PET-OMAD-S (machine-learned potential) gives Hg8Ag (I4/mmm) (remark: doubtful: it relaxed to a cell whose proportions differ from the given one's by over 8%) a lowest optical phonon frequency at Γ (imaginary shown as negative) of 16.12 1/cm.
DFT (PBEsol) gives MnFe4Co2Pd (I4/mmm) a lowest optical phonon frequency at Γ (imaginary shown as negative) of 77.94 1/cm.
DFT (PBEsol) gives Na2UO3 (C2/m) a lowest optical phonon frequency at Γ (imaginary shown as negative) of -94.64 1/cm.
SevenNet-l3i5 (machine-learned potential) predicts that La3Cu4Si4 (I-43m) has a lowest optical phonon frequency at Γ (imaginary shown as negative) of 61.07 1/cm.
DFT (PBEsol) predicts that K2S3 (potassium trisulfide) (Cmc21) (+0.8% uniaxial strain along [100]) has a lowest optical phonon frequency at Γ (imaginary shown as negative) of 62.18 1/cm, an average ε_∞ of 4.358 and a directionally averaged long-wavelength refractive index of 2.088.
rVV10 predicts that W2N3Br3 (Pm) has a lowest optical phonon frequency at Γ (imaginary shown as negative) of -93.54 1/cm.
DFT (PBEsol) predicts that TiO2 (titanium dioxide) (P63/mmc) (at 6 GPa) has a lowest optical phonon frequency at Γ (imaginary shown as negative) of -133.0 1/cm, an average ε_∞ of 3.168, a directionally averaged long-wavelength refractive index of 1.780 and a birefringence Δn (n_e − n_o) of 0.007. Measurements on TiO2 (anatase, I41/amd) at ambient pressure find a refractive index of 2.554 (at 589 nm). Measurements on TiO2 (phase not stated) at ambient pressure find a size of the birefringence of 0.287 (single crystal). Measurements on TiO2 (rutile, P42/mnm) at ambient pressure find an electronic permittivity of 7.37 (weighted mean over directions).
DFT (PBEsol) predicts that Co2PtTiSi2 (P-4m2) has a lowest optical phonon frequency at Γ (imaginary shown as negative) of -68.59 1/cm.
DFT (PBEsol) gives NiAgSn2 (P21/m) a lowest optical phonon frequency at Γ (imaginary shown as negative) of 60.81 1/cm.
MACE-MPA-0 (machine-learned potential) predicts that Ca2CoPt3 (R-3m) (remark: not the ground state) has a lowest optical phonon frequency at Γ (imaginary shown as negative) of 76.15 1/cm.
PET-OMAD-S (machine-learned potential) predicts that Pt5AlGe (P4/mmm) has a lowest optical phonon frequency at Γ (imaginary shown as negative) of 65.80 1/cm.
MACE-MPA-0 (machine-learned potential) predicts that Ga3AuO6 (P-1) has a lowest optical phonon frequency at Γ (imaginary shown as negative) of 53.93 1/cm.
SOGGA gives rock salt yttrium nitride (-1.6% biaxial strain in the (110) plane) a lowest optical phonon frequency at Γ (imaginary shown as negative) of 175.6 1/cm.
PET-OMat-S (machine-learned potential) predicts that TiMoNiGa5 (Pmm2) has a lowest optical phonon frequency at Γ (imaginary shown as negative) of 82.60 1/cm.
SevenNet-0 (machine-learned potential) gives Nb2V3Fe (R-3m) a lowest optical phonon frequency at Γ (imaginary shown as negative) of 91.13 1/cm.
PET-OMAD-S+D3(BJ) (machine-learned potential) predicts that Sr6N2BiP (Fm-3m) has a lowest optical phonon frequency at Γ (imaginary shown as negative) of -53.58 1/cm.
DFT (r2SCAN) predicts that a free-standing 2D crystal of ZrS2 (zirconium disulfide) has a lowest optical phonon frequency at Γ (imaginary shown as negative) of 158.7 1/cm.
SevenNet-0 (machine-learned potential) gives Ag3POSe3 (Cm) a lowest optical phonon frequency at Γ (imaginary shown as negative) of 12.19 1/cm.
DFT (r2SCAN) gives SrTiF6 (R-3m) a lowest optical phonon frequency at Γ (imaginary shown as negative) of -47.15 1/cm.
DFT (PBEsol) predicts that LuOs2Ge2 (I4/mmm) has a lowest optical phonon frequency at Γ (imaginary shown as negative) of 75.76 1/cm.
MACE-MPA-0 (machine-learned potential) gives Ti2Co4GaAl (P4/mmm) a lowest optical phonon frequency at Γ (imaginary shown as negative) of 156.0 1/cm.
BEEF-vdW gives Be4FeSn (F-43m) a lowest optical phonon frequency at Γ (imaginary shown as negative) of 195.9 1/cm.
rVV10 predicts that RuPtAgAl (F-43m) has a lowest optical phonon frequency at Γ (imaginary shown as negative) of 100.2 1/cm.
PET-OMat-S (machine-learned potential) gives Sr3Zn6Sn3PbGe2 (Fmm2) a lowest optical phonon frequency at Γ (imaginary shown as negative) of -40.87 1/cm.
DFT (PBEsol) predicts that Ni2ZnSn4 (R-3m) has a lowest optical phonon frequency at Γ (imaginary shown as negative) of 65.93 1/cm.
DFT (PBEsol) gives Ni4In (Imma) a lowest optical phonon frequency at Γ (imaginary shown as negative) of 44.58 1/cm.
hybrid DFT (HSE06) predicts that Ru4Pd5 (I4/mmm) has a lowest optical phonon frequency at Γ (imaginary shown as negative) of 90.22 1/cm.
DFT (PBEsol) predicts that CrZrNbN3 (I4mm) has a lowest optical phonon frequency at Γ (imaginary shown as negative) of 117.5 1/cm.
DFT (r2SCAN) gives CoNiAl (P3m1) (remark: doubtful) a lowest optical phonon frequency at Γ (imaginary shown as negative) of 72.99 1/cm.
DFT (PBEsol) gives ordered GaP0.5As0.5 (P-4m2) a lowest optical phonon frequency at Γ (imaginary shown as negative) of 70.09 1/cm.
MACE-MPA-0 (machine-learned potential) predicts that NbZnCd2In3 (C2/m) has a lowest optical phonon frequency at Γ (imaginary shown as negative) of 26.52 1/cm.
PET-OMAD-S (machine-learned potential) predicts that ordered In0.5Al0.5As (P3m1) (-1% biaxial strain in the (11-20) plane) has a lowest optical phonon frequency at Γ (imaginary shown as negative) of 47.73 1/cm.